amorphous InGaZnO4, H atom (of a hydroxyl; nearest O at 0.987 and 1.88 Å; its O has Zn at 2.04 Å (which has 4 O), Zn at 2.09 Å (5 O), In at 2.15 Å (6 O)) at interstitial H (charge +1; as a hydroxyl; nearest metals Zn at 2.4 Å, Zn at 2.5 Å, Zn at 2.6 Å, In at 2.7 Å and Zn at 2.9 Å) / r²SCAN (remark: such values missed their lab check, which had only other elements; a learned potential made the glass; includes a lasting rearrangement of the glass) / ²H QCC (C_Q) 0.226 MHz / EFG tensor asymmetry 0.03